DFT results

formula, symmetry, case, functional, remark, VBM depth below vacuum [eV], expt.
wurtzite AlAs(10-10) surface, -, 10.5 Å film, HSE06@PBE, -, 5.74, AlAs (F-43m): ionisation energy 6 eV
SiGe(11-20) surface, "P3m1, no. 156", "3.9 Å film, hydrogen-capped", HSE06@PBE, -, 5.40, -
periclase (MgO), -, "(0 0 1) slab, 10.4 Å film", r2SCAN, -, 5.41, MgO (Fm-3m): ionisation energy 6.7 eV (MIES)
Ag4WO4(0 0 1) surface, "I4/mmm, no. 139", 9.7 Å film, PBE, -, 5.23, -
Hf2Zr2S4TeSe3, -, two-dimensional structure, PBEsol, -, 5.53, -
γ-In2S3, "P-3m1, no. 164", "two-dimensional structure, 1 layer", PBE+D3(BJ), -, 6.87, -
InGaSSe, "R3m, no. 160", "two-dimensional structure, 1 layer", HSE06@PBE, doubtful, 6.40, -
Al2PAs, R3m, "(11-20) surface, 7.9 Å film", RPBE, -, 5.49, -
CdZn2SSe2(0 1 0) surface, "Cm, no. 8", 4.1 Å film, PBE, -, 5.89, -
Mo2S3Se, "Pm, no. 6", "two-dimensional structure, 2 layers", LDA+SOC, doubtful, 5.20, -
Sc2S2Se(1 0 0) surface, "I-4m2, no. 119", 7.5 Å film, r2SCAN+D3(BJ), -, 5.85, -
Ga2CS(11-20) surface, "R3m, no. 160", 5.3 Å film, PBE, -, 4.91, -